Simulation summary

formula	symmetry	case	functional	result
Ru₇GeSi₆	#123	-	r2SCAN	D(E) averaged from about 0.4 eV below to about 0.4 eV above EF 0.154 states/eV per atom
VTiO₄	#109	-	PBEsol	D(E) averaged from about 0.4 eV below to about 0.4 eV above EF 0.337 states/eV per atom; spin polarisation near the Fermi level 79.76 %; maximum local spin moment 0.944 μ_B
Ni₈Pd₂CoMn	#2	-	HSE12s	D(E) averaged from about 0.4 eV below to about 0.4 eV above EF 0.255 states/eV per atom; spin polarisation near the Fermi level -19.92 %; maximum local spin moment 4.310 μ_B
VSn2PtS8	P2/m	-3.6% uniaxial strain along [100], other dimensions held	vdW-DF-cx	D(E) averaged from about 0.4 eV below to about 0.4 eV above EF 0.303 states/eV per atom; spin polarisation near the Fermi level 57.09 %; maximum local spin moment 1.167 μ_B
Pd₉FeTi₂	#123	-	HSE06	D(E) averaged from about 0.4 eV below to about 0.4 eV above EF 0.220 states/eV per atom; spin polarisation near the Fermi level 1.18 %; maximum local spin moment 3.944 μ_B
YW4Cu3O12	Im-3	on the lattice of YCr4Cu3O12	PBEsol	D(E) averaged from about 0.4 eV below to about 0.4 eV above EF 0.393 states/eV per atom; G_Hill 44.39 GPa; modulus of elasticity (Hill average) 128.7 GPa; C11 649.4 GPa; C12 309.2 GPa; C44 9.40 GPa
CrIrAl₂O₈	#65	using the Sc₂IrCrO₈ cell parameters	r2SCAN	D(E) averaged from about 0.4 eV below to about 0.4 eV above EF 0.380 states/eV per atom; spin polarisation near the Fermi level 43.19 %; maximum local spin moment 2.244 μ_B
BiNi₂SbAs₂	#4	-	LDA	D(E) averaged from about 0.4 eV below to about 0.4 eV above EF 0.445 states/eV per atom
Cu2CdSnS4	Ama2	-	WC	D(E) averaged from about 0.4 eV below to about 0.4 eV above EF 0.331 states/eV per atom
NbTe2	P63/mmc	+2% biaxial strain in the (0001) plane	r2SCAN	D(E) averaged from about 0.4 eV below to about 0.4 eV above EF 0.662 states/eV per atom
Ta₄Ca₃NaN₈	#166	[11-20] axis strained uniaxially by +1.5%	PBEsol	D(E) averaged from about 0.4 eV below to about 0.4 eV above EF 0.299 states/eV per atom; ΔE vs. the undeformed cell 3.024 meV per atom; applied uniaxial stress (σ > 0 for tension) 5.596 GPa
In₆CuSb₂	#190	-	r2SCAN	D(E) averaged from about 0.4 eV below to about 0.4 eV above EF 0.455 states/eV per atom; energy measured from that of the P-62m ordering with an unlike-pair fraction of 50% 40.46 meV per atom
In2GaSb3	C2/m	C2/m order	PBEsol	D(E) averaged from about 0.4 eV below to about 0.4 eV above EF 0.557 states/eV per atom; energy relative to the Immm ordering -5.522 meV per atom
MoW5Ir4Ni2	Cm	+2.4% biaxial strain in the (001) plane	r2SCAN	D(E) averaged from about 0.4 eV below to about 0.4 eV above EF 0.741 states/eV per atom; average in-plane stress (tensile positive) 9.395 GPa
MgFe6As4	P-6m2	-	PBEsol+SOC	D(E) averaged from about 0.4 eV below to about 0.4 eV above EF 1.141 states/eV per atom; maximum local spin moment 1.346 μ_B; maximum absolute site-resolved orbital moment m_orb 0.057 μ_B
Al₁₅AgNi₂Nb₃	#8	-	PBEsol	D(E) averaged from about 0.4 eV below to about 0.4 eV above EF 0.455 states/eV per atom